Simulation summary

## NTa2 [P-31m], V_N–C complex, the lowest of the inequivalent N sites, C next to 6 Ta
DFT (r2SCAN) results
shortest C-Ta interatomic distance: 2.17 angstrom
C offset from the closest perfect-lattice N position (a vacancy): 0.00 angstrom